First-principles data

crystal & space group & functional & remark & highest Γ-point phonon frequency [cm^-1] \\
\hline
tetragonal Cd1 Ni2 Sc3 & P4/mmm, tetragonal & PBEsol & without LO-TO splitting & 265 \\